| compound | system | theory | remark | lower limit of log10 r_uptake(Cu(111)) − log10 r_uptake(SiO2) at 150 °C | lower limit of log10 r_uptake(Cu(111)) − log10 r_uptake(SiO2) at 250 °C | lower limit of log10 r_uptake(Cu(111)) − log10 r_uptake(SiO2) at 350 °C | upper end of the range of log10(rate on Cu(111) / rate on SiO2) for uptake at 150 °C | upper end of the range of log10(rate on Cu(111) / rate on SiO2) for uptake at 250 °C | upper end of the range of log10(rate on Cu(111) / rate on SiO2) for uptake at 350 °C |
|---|---|---|---|---|---|---|---|---|---|
| bare copper(111) versus amorphous SiO2, OH coverage 4.1 nm⁻² | initial uptake of HfCl4 after the inhibitor trimethoxy(propyl)silane (100 Pa; a layer with a one-molecule gap in each cell wherever it stays), precursor supplied at 10 Pa | transition-state theory on rev-vdW-DF2//r2SCAN+rVV10 (no better than guessing on published processes) | this method missed its lab check on sticking probabilities; first steps on ideal surfaces, not a film's selectivity; one patch of a glass that a learned potential made; the limits are for a further step that takes 1 s or no time; the slab has a lower form; this approach missed its lab check on selectivity | -8.7 | -9.8 | -10.1 | 0.1 | 0.4 | 0.9 |